Simulation summary

Calculations on an O atom (bonded to 3 In; 3.06 Å from the defect) at interstitial H (charge -1; as H on metal; nearest metals In at 1.9 Å, Zn at 1.9 Å, Zn at 2.5 Å, In at 3.2 Å and In at 3.3 Å) in a-InGaZnO4 (cooling rate 3 K/ps) with HSE06 on r²SCAN geometries (remark: such values missed their lab check; a learned potential made the glass; usually not the lowest form at this charge; includes a lasting rearrangement of the glass) yield a quadrupole coupling C_Q of ¹⁷O of 6.22 MHz.